PBE0 predicts that CeZr15O32 (P1) has a density of 5.89 g/cm³ and an energy above competing phases of 14 meV/atom.
r²SCAN+rVV10 predicts that cryolite-type sodium yttrium chloride has a density of 2.53 g/cm³, an energy above competing phases of 5 meV/atom and a cohesive energy of 3.93 eV/atom.
vdW-DF3-opt2 predicts that CdI2-type hafnium(IV) selenide has a density of 7.56 g/cm³ and an energy above competing phases of -158 meV/atom. Experiment gives HfSe2 (P-3m1) a density of 7.46 g/cm³.
DFT-PBEsol gives Ti3Cu2O (P4132) a density of 6.50 g/cm³, an energy above competing phases of 18 meV/atom and a states at Fermi level of 0.89 per eV per atom.